Computed values

We ran r2SCAN on B2BeC2 [Pmmn] and found that its elastic constant C44 is 68.5 GPa, its elastic constant C55 is 324 GPa and its elastic constant C66 is 68.0 GPa. When Cs4F12Ga2KLi [R-3m] is calculated with r2SCAN, the 5p orbital population per Cs atom (occupied states) is 5.9, the DOS-weighted average of E − E_VBM over occupied Cs 5p states is -4.29 eV, the 3p orbital population per K atom (occupied states) is 6.0, the DOS-weighted average of E − E_VBM over occupied K 3p states is -9.28 eV, the 4s orbital population per Ga atom (occupied states) is 0.4 and the DOS-weighted average of E − E_VBM over occupied Ga 4s states is -4.25 eV.